Ca4BiI5 (C2/m) by r2SCAN+rVV10 → electron density of states mass 0.70 m_e, effective density of conduction states at 300 K 1.5e+19 per cm³, distance to the next conduction band 0.55 eV, hole mass 0.68 m_e, hole density of states mass 1.5 m_e, effective density of valence states at 300 K 4.8e+19 per cm³
Sr2CuInO3S (P4/nmm) by r²SCAN → electron density of states mass 0.27 m_e, effective density of conduction states at 300 K 3.5e+18 per cm³, distance to the next conduction band 0.82 eV, hole mass 1.4 m_e, hole density of states mass 3.5 m_e, effective density of valence states at 300 K 1.7e+20 per cm³
Sr2EuCu2GaO7 (Ima2) by r²SCAN → electron density of states mass 14 m_e, effective density of conduction states at 300 K 1.3e+21 per cm³, distance to the next conduction band of its spin 0.00 eV, distance to the conduction bottom of the other spin 0.25 eV, hole mass 0.71 m_e, hole density of states mass 2.3 m_e
Cs2RbVOF5 (I4mm) by r2SCAN+U → electron density of states mass 6.2 m_e, effective density of conduction states at 300 K 3.9e+20 per cm³, distance to the next conduction band of its spin 0.00 eV, distance to the conduction bottom of the other spin 0.77 eV, hole density of states mass 19 m_e, effective density of valence states at 300 K 2.1e+21 per cm³